Task: estimate the r²SCAN result for Ag<sub>2</sub>Pd<sub>3</sub>Sr<sub>8</sub> [Cmmm].
Answer: electronic DOS at the Fermi energy 0.48 per eV per atom